Calculations on Ni₁₁Mn₃O₁₆ [C2/m, no. 12] with r²SCAN+U yield a bulk modulus K of 181 GPa. Calculations on a (102)-oriented surface of RuSbAs [P2₁2₁2₁, no. 19] with the study of a molecule's splitting in DFT (r²SCAN, on a path from the gas that only a learned potential relaxed) (remark: on (102)) yield a r2SCAN H₂(g) dissociative chemisorption barrier of 0 eV. Calculations on PdAu₉Ta₁₂N₁₀ [Pm, no. 6] with DFT-r2SCAN yield an average volume per atom of 13 Å3/atom. Calculations on Cs₁₁Sb₃O₁₃ [P-1, no. 2] with DFT-r2SCAN yield a G-modulus of 9 GPa and a Young's modulus E of 25 GPa. With DFT-HSE06, we obtain for RbSr₃Cu₁₁AuO₁₆ [Cm, no. 8] an average volume per atom of 14 Å3/atom. Calculations on Lu₃GeV₈O₂₄ [P1, no. 1] with DFT-HSE06 yield a total magnetic moment per atom of 0.0 μ_B/atom. With band alignment (HSE06, as a correction to r²SCAN), we obtain for a (0001)-oriented surface of LiAgSc₂O₄ [P-3m1, no. 164] (against: InP) an E_CBM − E_CBM(InP) at the HSE06 level of 3.85 eV, a HSE06 hole injection barrier from InP of -1.00 eV and a barrier height min(Φe, Φh) from InP at the HSE06 level of -1.00 eV. Calculations on a (103)-oriented surface of Li₅NiCu₂Sn₃ [I-4m2, no. 119] with DFT-r2SCAN (remark: on the second side of (103), next to Li and Ni) yield a DFT-r2SCAN energy of side-by-side H₂ dissociation products of -0.69 eV.